DFT results

- HfZr3CN3 (P3m1), B substituting for C, 1 in 4: optB88-vdW (remark: doubtful: it includes the strain energy of another functional's geometry) energy of substitution 1.4 eV
- TiNb₃Co₈ (P4̄m2), neutral missing Co atom (v_Co) (site 1 of 2), 24-atom supercell: GGA-PBEsol mean outward displacement of first-shell atoms from the defect site -0.098 Å, largest displacement of a host atom 0.156 Å
- HfSnSe₃Te (P3m1): DFT-LDA near-Fermi-level density of states (DOS, window half-width ≈ 0.4 eV) 0.168 states/eV per atom
- θ-Al2O3 (C2/m), (100) surface, 5.7 Å film: revPBE+D3(BJ) valence band maximum below the vacuum level 7.0 eV
- SrCd₂PSb (P3m1), neutral Sb antisite on the Cd site (Sb_Cd) (4-fold site), 30-atom cell, μ_i = μ_i(pure element): BLYP (remark: doubtful: it includes the strain energy of another functional's geometry) formation energy E_f 2.3 eV
- SrCdSnH₂ (P3m1), (112̄0)-oriented surface, film thickness 11.9 Å: r²SCAN electron affinity (EA) 3.8 eV
- SnMgTiTe4, Al substituting for Sn in a sheet, 1 in 4: MACE-MPA-0 (machine-learned potential) energy of substitution 0.3 eV
- ZrPtS2Se2 (P-3m1), P substituting for Se (next to 3 Zr), 1 in 16: DFT-LDA near-Fermi-level density of states (DOS, window half-width ≈ 0.4 eV) 0.154 states/eV per atom
- Sn₂SiGe₃ (Cm), (010)-oriented surface, H-terminated 4.3 Å slab: HSE valence band maximum below the vacuum level 5.4 eV
- RuSeTe (Pmn21), (100) surface, 5.9 Å film: RPBE work function 4.5 eV
- WMoS2Se2 (Cm), sheet, 1 layer: GGA-PBE electron affinity (EA) 3.9 eV
- molybdenum sulfide selenide (MoSeS) (C2/m), 2D form, 1 layer thick: optB86b-vdW (remark: doubtful: it includes the strain energy of another functional's geometry) ΔE_f -0.8 eV per atom
- SnCuO₂ (P4mm), 2D form, 2 layers thick: GGA-PBEsol (remark: doubtful) N(E_F) 0.262 states/eV per atom
- NiAs-type magnesium sulphide (P6₃/mmc), Mn incorporated on the Mg sublattice (Mn_Mg), 1 of 18 replaced: GGA-PBEsol calculated widest band gap in the vicinity of the Fermi level 1.272 eV, calculated energy gap between occupied and unoccupied states 1.272 eV
- Ag₄GeCS₆ (Cm): SevenNet-0 (machine-learned potential) Θ_D (elastic) 109.7 K
- ZrNb3C4 (R-3m), neutral Nb vacancy (site 1 of 2), 32-atom cell: GGA-PBEsol near-Fermi-level density of states (DOS, window half-width ≈ 0.4 eV) 0.305 states/eV per atom